Computed values

extra Au atom in organosilicate glass (SiCOH) with CH₂ as a quarter of its bridges, charge +3, mean over cells' lowest sites by r²SCAN (remark: this method missed its lab check; the glass is a bond-switching model) → distance from Au to its nearest neighbor 2.04 Å